clean GaN(10-10) with one Si atom substituted at the nearest same-type surface site not bonded to the reaction site, reaction NH3(g) → NH2* + H* (dissociative adsorption; NH2 goes to the Ga atom and H to the N atom) at two bonded surface atoms (bare Ga and bare N), 1.32 nm² cell by r2SCAN+rVV10 => interatomic distance of the newly created N-Ga bond in the reaction product 1.85 Å, interatomic distance of the newly created H-N bond in the reaction product 1.02 Å